According to a dielectric-dependent hybrid+SOC, the junction between β-AlInxGa1−xO3 (x = 0.25) and β-(InxGa1−x)2O3 (x = 0.125) on a (001) β-Ga2O3 substrate (remark: this method failed a lab check: barrier for holes) has a hole barrier from the first layer into the second layer of -0.143 eV.
According to r2SCAN+rVV10 with HSE06 band edges, iridium(001) deposited on ZrO2-terminated barium zirconate (001) has an n-SBH of 2.22 eV.
At the DFT (r2SCAN) level, Ti5Sn3 on SiGe(001) shows an interfacial energy per unit area (γ_int) of -0.01 J/m^2.
According to r2SCAN+rVV10, hexagonal yttrium disilicide (10-11) on orthorhombic antimony trisulfide (100) has a d_min (film–substrate) of 2.63 Å and a potential step due to the interface dipole of -0.25 eV.
According to hybrid DFT (HSE06), P on the shared Ge/Si sublattice at the interface of C49-TiSi2(010) with Si0.5Ge0.5(001) (1.62×10¹⁴ per cm²) (remark: an idealized interface; the same calculation in r2SCAN failed its lab check) has an n-SBH shift relative to the undoped interface of 0.09 eV.
According to r2SCAN with hybrid band edges, a film of amorphous Nb0.6Si0.4O1.97N0.22 on gallium nitride (remark: a learned potential made the glass) has a VBO (barrier for holes) of 0.986 eV.
According to r2SCAN+rVV10 with HSE06 band edges, a rhombohedral LaCuO3(11-20) contact on cubic zinc sulfide (110) (remark: this method failed a lab check: a barrier's change between two metals on one substrate) has an n-SBH of 2.95 eV and a p-SBH of 0.45 eV.
At the r2SCAN+rVV10 with HSE06 band edges level, a cubic LaRh2(100) contact on hexagonal zinc oxide (11-20) (remark: this method failed a lab check: a barrier's change between two metals on one substrate) shows an n-SBH of -0.11 eV and a p-SBH of 2.63 eV.
At the r2SCAN+rVV10 level, hexagonal molybdenum mononitride (11-20) on rhombohedral La4Ti3O12(0001) shows a d_min (film–substrate) of 2.07 Å and a potential step due to the interface dipole of 1.86 eV.
At the r2SCAN+rVV10 level, Fm-3m MgO(100) on C2/c Bi2Se3O10(11-1) shows an ideal work of separation of 0.57 J/m^2, a d_min (film–substrate) of 2.04 Å and a potential step due to the interface dipole of -0.63 eV.
According to a dielectric-dependent hybrid+SOC, KNbO3/PbTi0.25Ge0.75O3 on SrTiO3(001) (remark: this method failed a lab check: barrier for electrons) has an electron barrier from the first layer into the second layer of 0.655 eV.
According to r2SCAN+rVV10 with HSE06 band edges, the antimony(0001)–1L-PdS2 interface (remark: this method failed a lab check: a barrier's change between two contacts, against spectra) has an n-SBH of 0.473 eV and a p-SBH of 1.764 eV.